DFT results

CuNi2Ru (11-20) (R3m), 5.1 Å film; DFT (PBEsol); vacuum work function: 4.58 eV
Mo2S5SeTi, iodine replacing sulfur (I_{S}) (site 1 of 5) in a sheet, 1 in 15; DFT (PBEsol) (remark: doubtful); vacuum work function: 5.42 eV
CuInSn (1 1 0) (F-43m), 17.8 Å film; DFT (LDA); vacuum work function: 4.53 eV
CoFe3 (1 0 0) (P4/nmm), 4.2 Å film; hybrid DFT (HSE06); vacuum work function: 3.60 eV
HgGeSb2 (I-42d), (110) surface, 9.0 Å film; DFT (PBEsol); vacuum work function: 4.44 eV
MoTa3, (001) surface slab, about 11 Å thick ({332} on the underlying cubic axes); DFT (r2SCAN); vacuum work function: 3.94 eV
Mg3SnZn2 (1 1 0) (P4/mmm), 11.7 Å film; DFT (PBEsol); vacuum work function: 3.95 eV
TaW (3 1 1) (Fd-3m), 7.7 Å film; r2SCAN+rVV10; vacuum work function: 4.14 eV
CoGaMn (1 0 0) (I4mm), 4.4 Å film; hybrid DFT (HSE06) (remark: doubtful); vacuum work function: 3.71 eV
PbSe (11-20) (P6_3/mmc), 6.3 Å film; BLYP; vacuum work function: 4.24 eV
GeSi2Ti3Zr3 (10-10) (P-62m), 12.2 Å film; hybrid DFT (HSE06); vacuum work function: 3.54 eV
Au2HfZn, (110) surface slab, about 9 Å thick; DFT (r2SCAN); vacuum work function: 4.59 eV
GeRhTa (0 1 0) (Pnma), 5.7 Å film; WC; vacuum work function: 4.52 eV
MgNiP (1 0 0) (P4/nmm), 7.5 Å film; DFT (LDA); vacuum work function: 4.47 eV
PoY (10-10) (Fm-3m), 3.8 Å film; hybrid DFT (HSE06); vacuum work function: 3.80 eV
CrIrMnSi, (110) surface slab, about 8 Å thick, with Ti for the outermost Cr; DFT (PBEsol) (remark: doubtful); vacuum work function: 4.43 eV
Mn2Ni4Zn3 (0 0 1) (C2/m), 22.1 Å film; DFT (r2SCAN); vacuum work function: 4.25 eV
ClZr, neutral chlorine-site vacancy (V_{Cl}) in a sheet, 36-atom cell; r2SCAN+SOC (remark: doubtful); vacuum work function: 4.49 eV
Ge2PdY2 (1 0 0) (P4/mbm), 13.5 Å film; optB88-vdW; vacuum work function: 3.49 eV
LaPt4Zn2Al (R-3m), (10-10) surface, 4.9 Å film; DFT (r2SCAN); vacuum work function: 3.77 eV
GeIr (1 0 0) (Pnma), 5.6 Å film; hybrid DFT (HSE06); vacuum work function: 4.96 eV
CaZn2Al2 (P4/nmm), (110) surface, 8.3 Å film; DFT (PBEsol); vacuum work function: 3.90 eV
TiRhCu (I4mm), (110) surface, 8.9 Å film; HSE03; vacuum work function: 4.39 eV
Nb2TiSe6 (C2/m), sheet, 1 layer; DFT (LDA); vacuum work function: 5.27 eV